Task: estimate the HSE06 on r2SCAN geometries result for a metal with a share of the trapped electrons at an O vacancy holding one H (charge -1; with two electrons trapped on metals) in a-InGaZnO (In:Ga:Zn = 5:1:6) (remark: such values missed their lab check; a learned potential made the glass; most sites may ionize in a larger cell; most sites are probably less stable than at charge +1).
Answer: magnitude of the strongest ⁷¹Ga NMR quadrupolar coupling C_Q among 5 such Ga sites 51.0 MHz and standard deviation (1σ) of the magnitude of the ⁷¹Ga quadrupolar coupling constant C_Q over 5 sites where that atom is Ga 14.3 MHz

Task: estimate the r2SCAN on r2SCAN+rVV10 geometries result for the reaction Si-H + HCl → Si-Cl + H2 of one molecule with one Si-H bond in silicon-rich amorphous SiN:H network in which H makes up 13% of the atoms (Si52N56H16 cell) (scissile bond 1.48 Å, one site picked for a low-lying TS, Si reaction center bound to 1 H and 3 N, departing H bound to 1 Si) (remark: the same calculation in r2SCAN+rVV10 missed its lab check on reaction energies; the glass is a bond-switching model).
Answer: overall reaction energy from the separated molecule and glass to the reacted glass and gaseous by-product (negative if exothermic) -0.62 eV

Q: What does PBEsol give for Cl(i) diffusion in zinc-blende ZnS (No. 216) (path: the lowest for long-range travel, charge -1) (remark: not checked against measurements)?
A: The migration energy ΔEm is 0.30 eV, the activation volume for migration (positive when the barrier increases with pressure) is -6.1 Å³, the rate of change of the diffusion barrier with equibiaxial tensile strain in the (001) plane, lowest value over orientations is 21 meV/%, the highest slope of migration energy vs. tensile biaxial strain in the (001) plane among hop orientations is 30 meV/%, the min. dE_m/dε over orientations (uniaxial stress ∥ [110], tensile ε > 0) is -59 meV/% and the (∂Em/∂ε)_max over orientations, uniaxial stress along [110], tension positive is 90 meV/%.

Q: What does ωB97X-D3(BJ) give for the reaction of MoO2Cl2 with PH3 to form MoO2(PH2)Cl and HCl in the gas phase?
A: The ΔrS(298 K, 1 bar) is 2.9 J/(mol K) and the reaction zero-point energy change ΔE_ZPE is -3.9 kJ mol⁻¹.

Q: What does HSE06 on r2SCAN+rVV10 geometries give for an unsupported 8-cation-layer (011) slab cleaved from ferroelectric o-Hf0.5Zr0.5O2 (Pca21) (polar c axis, alternating Hf and Zr planes, under -1.5% biaxial strain, clean surfaces) (remark: not checked against measurements; it may have no barrier to the lower form; only metastable)?
A: The vacuum level on the side the polarization points toward minus that on the opposite side is -2.18 eV.

Task: estimate the PBEsol on HSE06 geometries result for Be(Al)–Mg(Al) in 2H-AlN (charge 0, spin 1, about C1 symmetry, nucleus: Al with 4 N at 1.87 to 1.90 Å, 1.89 Å from the atom with the most spin) (remark: the isotropic part lacks core polarization).
Answer: a_iso(²⁷Al) -10.7 MHz and ²⁷Al dipolar hyperfine coupling b (A∥ = a_iso + 2b) 0.42 MHz

Q: What does HSE06 give for the F adatom on the S side of free-standing monolayer Janus 2H-WSSe (remark: not checked against measurements)?
A: The binding energy of the free neutral atom to the sheet (positive if bound) is 1.01 eV.

Task: estimate the r2SCAN+rVV10 result for a surface Hf atom (bonded to 6 O, and to F of the adsorbate; 2.0 Å below the adsorbate-free surface's top heavy atom; one of 2 alike) beside intact adsorbed MoF6 on (-111) face of monoclinic-phase HfO2 hydroxylated to 2.3 terminal and 2.3 bridging OH nm⁻² with 2.3 coadsorbed H2O nm⁻² (surface coverage 0.76 nm⁻²) (remark: a bond of the surface opens).
Answer: shortest Hf–O bond length 1.98 Å, longest Hf–O bond length 2.33 Å and bond length between surface Hf and adsorbate F 2.09 Å

Q: What does PW6B95-D3(BJ)//ωB97X-D3(BJ) give for the reactant complex of the gas-phase reaction MoO2(acac)2 + cyclo[NHSiH2NHSiH2] → MoO2(NHSiH2NHSiH2OC(CH3)(CHC(O)(CH3)))(acac) (singlet; second reactant: a molecular model of a silazane ring of two Si; surface modeled: silicon nitride; acac: acetylacetonate) (remark: not checked against measurements; a structure keeps a stray imaginary mode)?
A: The H(298 K) − ΣH(free reactants, 298 K) is -36.1 kJ mol⁻¹.

Task: estimate the ωB97X-D3(BJ) result for the vapor-phase conversion of Ta(CH3)3Cl2 and GeH4 into TaH(CH3)2Cl2 and GeH3CH3 by exchange of ligands.
Answer: Ta-H distance (new bond, first product) 1.75 Å, Mayer bond order (MBO) of the newly formed Ta–H bond in the first product 0.98, charge on Ta in the first product from Hirshfeld population analysis 0.63 e, distance between the newly bonded Ge and C atoms in the second product 1.95 Å, second-product Mayer bond order for the newly created Ge–C bond 1.06 and Ge Hirshfeld charge (product 2) 0.28 e

Q: What does harmonic transition-state theory on RPBE//rev-vdW-DF2 give for the reaction Zr(N(CH3)2)(Cp)* → Zr(Cp)* + N(CH3)2* on Al-terminated D023-ZrAl3(110) (remark: the barrier may be too low, as DFT didn't follow the whole path)?
A: The log10(kf/s⁻¹) at 200 °C is 4.7, the log10(kf/s⁻¹) at 300 °C is 6.2, the log10(kf/s⁻¹) at 400 °C is 7.2 and the base-10 logarithm of the per-site reverse rate constant in s⁻¹ at 300 °C and unit coverages is 1.0.

Q: What does PBEsol give for an individual Mn atom on the (111) surface of Al (no reaction with the surface) (remark: the same calculation in r2SCAN+rVV10 missed its lab check)?
A: The energy gain on adsorption of an isolated atom, E(slab) + E(free atom) − E(adatom/slab) is 2.51 eV.

Task: estimate the HSE06 on r2SCAN+rVV10 geometries result for non-polar orthorhombic (Pbcn) HfO2 with Mg on 3.12% of the cation sites, compensating vacancies on 1.56% of the O sites and uncompensated vacancies on 1.56% of the O sites (fully relaxed, single Hf31MgO62 SQS) (remark: not checked against measurements).
Answer: highest occupied state relative to that of the ferroelectric Pca2_1 phase (anion alignment) -0.16 eV and conduction band minimum relative to that of the polar Pca21 phase (aligned at the anions) -0.28 eV

Task: estimate the r2SCAN on r2SCAN+rVV10 geometries result for a C atom (bonded to H and 2 C; one of 4 alike) of intact adsorbed HfCp(NMe2)3 on clean Si-Co-Si trilayer-terminated CoSi2(111) (surface coverage 0.91 nm⁻²) (remark: partly dissociated, with a bond stretched by over 18%; the hole is probably overscreened in this small cell; a charge-transfer final state, so the main line may lie higher).
Answer: atoms-in-molecules (AIM) charge on C with the core vacancy present and its charge counted -1.25 e and Bader electrons gained by the adsorbate upon core-hole creation (overestimates the charge transfer) 0.67

Q: What does HSE06-D3(BJ)//r2SCAN+rVV10 give for the reaction In(CH3)2* → InCH3* + CH3* (decomposition of an adsorbed fragment; the group's CH3 moves to a surface Al atom that is three or more bonds from its site, and its In atom bonds to a surface As atom that is two bonds from its site) at two bonded surface atoms (Al-CH3 and As-In(CH3)2) on AlAs (110) surface, otherwise clean (surface cell area 1.36 nm²) (remark: not checked against measurements)?
A: The ΔrE is 0.03 eV and the reaction energy for forming the product at the most favourable site found is -0.40 eV.

Q: What does r2SCAN+rVV10 give for a C atom (in CH3O3S; bonded to 3 H and S) of the adsorbed product of the step OH* + MeSO3H → O3SMe* + H2O on hydroxylated bixbyite Y2O3(111) surface with 3.1 bridging OH groups per nm² (surface coverage 0.52 nm⁻²) (remark: the product may have lower forms)?
A: The r(C-H) is 1.09 Å, the r(C-S) is 1.76 Å and the perpendicular height above the outermost heavy atom of the adsorbate-free substrate is 3.0 Å.

Task: estimate the r²SCAN result for bismuth diffusion by exchange with a vacancy in cubic IrAl (No. 221) (on the Ir sublattice, in a pair with one Ir vacancy) (remark: this method missed its lab check; the ideal crystal is unstable in this method; may not be converged with the cell's size; an upper bound).
Answer: diffusion activation energy at constant vacancy concentration 3.78 eV

Task: estimate the r²SCAN result for a W(Ta) center in rock-salt TaC (remark: not checked against measurements).
Answer: triply degenerate eigenvalue of the elastic dipole tensor (> 0 for dilatation of the crystal) -3.2 eV

Q: What does transition-state theory on rev-vdW-DF2//r2SCAN+rVV10 give for the etch step (*Ge)GeF3 + Br(g) → *Ge• + GeBrF3(g) (Br• breaking the last Ge-Ge back bond; once the site has reacted with 2 F2) on Ge(110) with one F on each top Ge atom (surface unit cell of 1.36 nm²) (remark: r2SCAN+rVV10 missed its lab check on barriers; semilocal DFT tends to lower or remove radicals' barriers; without the halogen atom's spin-orbit coupling)?
A: The log10(rate/s⁻¹) per free site, from the gas at 1 Torr and 25 °C is 4.3, the log10(rate/s⁻¹) per free site, from the gas at 1 Torr and 250 °C is 4.2 and the log10(rate/s⁻¹) per free site, from the gas at 1 Torr and 600 °C is 4.2.

Task: estimate the vdW-DF2 result for CoCp(CO)2 adsorbed on W(110), with half a layer of O in threefold hollows (2×1) (molecularly adsorbed at 0.88 per nm²) (remark: not checked against measurements; at best metastable, as a reacted form is lower in r2SCAN+rVV10).
Answer: binding energy to the surface (negative if bound) -0.22 eV

Q: What does RPBE on r2SCAN geometries give for vanadium diffusion by exchange with a vacancy in tetragonal Ru2Al3 (No. 139) (on the Al sublattice, in a pair with one Al vacancy) (remark: the same calculation in r2SCAN missed its lab check)?
A: The diffusion activation energy at constant vacancy concentration is 0.82 eV.

Q: What does r²SCAN give for a Ga atom (bonded to 5 O at 1.86 to 1.98 Å) (the higher in coupling of 2 such) in indium gallium oxide (amorphous, 1 In per 5 Ga) (no defects, quench #7) (remark: such values missed their lab check; a learned potential made the glass)?
A: The ⁷¹Ga quadrupolar coupling constant C_Q is -13.6 MHz and the η (EFG) is 0.84.

Q: What does r2SCAN on r2SCAN+rVV10 geometries give for a free-standing (101) film of 6 cation layers cut from anatase (I41/amd) TiO2 (2×1 cell, bare, doped with 2 Lu for Ti and 1 O vacancy per 39 Å² cell, dopants in the middle layers) (remark: not checked against measurements)?
A: The solution energy (taking up bixbyite Lu2O3 and giving off rutile TiO2) is 1.005 eV per Lu and the magnitude of the dopant-induced change in the vacuum potential step across the slab is 0.51 eV.

Task: estimate the ωB97M-V/SMD//B3LYP-D4 result for F⁻-induced Si–N bond scission in Si(OH)3-NHSiH3 (a cluster representing silicon nitride) in water (4 added explicit waters, c(etchant) = 1 mol/L, along the associative path) (remark: this method missed its lab check).
Answer: ΔG(separated reactants → reactant complex) at 25 °C 12.2 kJ mol⁻¹, Gibbs energy of activation Δ‡G for TS1 measured from the isolated reactants (formation of the Si-F bond, 25 °C) 36.1 kJ mol⁻¹, ΔG of the first intermediate (adduct) vs. separated reactants at 25 °C 24.4 kJ mol⁻¹, relative Gibbs energy of TS2 (hydrogen transfer, 25 °C, separated reactants as zero) 58.8 kJ mol⁻¹, Gibbs free energy of the second intermediate (adduct) relative to the separated reactants at 25 °C 48.2 kJ mol⁻¹ and ΔG(INT3, adduct) vs. separated reactants at 25 °C 32.6 kJ mol⁻¹